formula	symmetry	system	lab value	theory	remark	net magnetic moment [μB per atom]
TiCoNi2	P4/mmm	on the lattice of TiNi2Pd	-	r2SCAN meta-GGA	-	0.21
O6RuSr2Ti	Fm-3m	-	-	DFT (PBEsol)	-	0.19
HfZrCoSi2	I-4m2	-	-	HSE06 hybrid DFT	-	0.34
Br6CdNi2	P-31m	-	-	optB88-vdW+U	-	0.44
MgCrRh4Ga2	P4/mmm	-	-	MS-PBEl	-	0.00
Co5CuNi2	Cmmm	-	-	MS-B86bl	-	1.25
HfNi7	P-6m2	-	-	HSE06 hybrid DFT	doubtful: the cell isn't fully relaxed	0.44
CoMn3Ni4	P4/mmm	+3% biaxial strain parallel to (001), zero out-of-plane strain	-	TASK	-	1.98
HfS2Se2V	P-3m1	-	-	HSE06 hybrid DFT	-	0.17
GaO3V	R3c	-	-	HSE06 hybrid DFT	-	0.40
CoGdPbSi2	Aem2	10 GPa	-	PBEsol+U+SOC	-	1.40
AlB2-type B2Cr	P6/mmm	-	-	TM	-	0.50
AlMnNi5	P4/mmm	-	-	DFT (PBEsol)	not the ground state	0.00
Cd4MnRh2	P4/mmm	-	-	BLYP	-	0.00
Co2Ag2CuRu	C2/m	-	-	optPBE-vdW	-	0.78
Co4Si	I4/m	parallel spins	-	WC	-	0.85
CrN5Nb3Zr	Imm2	-	-	r2SCAN meta-GGA	-	0.18
FeSe3U	Cmcm	-	-	PBEsol+SOC	doubtful	0.41
NiC2O4	P21/c	-	-	r2SCAN meta-GGA	-	0.00
Ag2MgMnO4	P2/m	under biaxial strain of -0.75% in the (001) plane	-	HSE06 hybrid DFT	-	0.38
Heusler Co2MnSi	Fm-3m	-	saturation moment per atom = 1.27 μB	MS-PBEl	-	1.25
Ru5Co2Ni	R-3m	-	-	r2SCAN meta-GGA	-	0.99
Co8Nb3Pt	P3m1	12 GPa	-	BEEF-vdW	-	0.14
AlMn	P4/mmm	+1.5% axial strain in the [110] direction	-	BLYP	-	1.12
TiCo2PtAl2	Amm2	on the lattice of TiCo2NiAl2	-	MS-B86bl	-	0.31
FeNiPtRh	Pmmm	-	-	DFT (PBEsol)	-	1.19
Ti2Nb2CrN5	R-3m	R-3m order with 43% unlike pairs	-	r2SCAN meta-GGA	-	0.26
GdKTe4	P4/nbm	-	-	MGGAC	-	1.17
Ba3IrO6	C2/m	-	-	mBEEF	-	0.30
SrRuFeO6	P-31c	-4.5% biaxial strain in the (0001) plane, other dimensions held	-	mBEEF	-	0.67
FeNi3S4	P-43m	-	-	WC	-	0.06
Cu3Ti2	I4/mmm	under biaxial strain of +1% in the (001) plane	-	mBEEF	-	0.25